First-principles data

Q: What does LDA give for a neutral V(Ti) center in TiMoN2 (P-3m1) (36-atom simulation cell)?
A: The N(E) within ~0.4 eV of EF is 0.455 states/eV per atom.

Task: estimate the PBE result for an O(N) center (site 5 of 5) in YSc3InN5 (R3m) (substitution level 1/20).
Answer: ΔE_sub -3.04 eV

Q: What does PBE+D3(BJ) give for ZrSe2 (P-3m1)?
A: The unit-cell edge length a is 3.740 Å, the unit-cell parameter c is 6.029 Å, the mass per unit volume is 5.666 g/cm³, the nearest-neighbor distance averaged over all atoms is 2.686 Å and the average distance from Zr to its 6 nearest neighbors is 2.686 Å.
In the lab, it shows a = 3.77 Å (CdI2 type) and a density of 5.48 g/cm³ (hexagonal).

Q: What does r2SCAN give for the (100) Hf3Ge2 surface (P4/mbm) (7.2 Å thick)?
A: The workfunction is 3.94 eV.

Q: What does LDA give for the (110) α-CsCl surface (5.8 Å thick)?
A: The ionization energy is 5.56 eV.
In the lab, CsCl (Pm-3m) shows an ionisation energy of 7.71 eV (photoelectric threshold).

Q: What does PET-OMat-S (machine-learned potential) give for PbMgSe2 (R-3m)?
A: The volume is 25.4 Å3/atom.

Q: What does PBEsol give for an As(Se) center in Sn2SeTe (R-3m) (substitution level 1/7)?
A: The calculated gap between the highest occupied and lowest unoccupied levels is 0.000 eV.

Task: estimate the WC result for the (11-20) CaZn2P2 surface (P-3m1) (6.0 Å thick).
Answer: calculated minimum vertical band gap 0.873 eV

Q: What does PBE give for a neutral Pt(Ni) center in PtNi2 (P-3m1) (Pt-rich limit, 27-atom supercell)?
A: The defect formation energy is -0.22 eV.

Q: What does PBEsol give for Ga2Al2AsP3 (Fmm2)?
A: The mass per unit volume is 3.591 g/cm³, the nearest-neighbor distance averaged over all atoms is 2.372 Å, the unit-cell edge length a is 7.790 Å, the b-axis length is 7.793 Å, the unit-cell parameter c is 11.01 Å and the average distance from P to its 4 nearest neighbors is 2.368 Å.

Task: estimate the LDA result for the (11-20) MgZn4S5 surface (R3m) (5.7 Å thick).
Answer: calculated energy band gap 2.38 eV

Q: What does PBE give for SnSi4Ge3C2 (Imm2)?
A: The mass per unit volume is 4.416 g/cm³, the nearest-neighbor distance averaged over all atoms is 2.109 Å, the unit-cell edge length a is 3.552 Å, the b-axis length is 18.68 Å, the unit-cell parameter c is 5.361 Å and the average distance from Ge to its 4 nearest neighbors is 2.430 Å.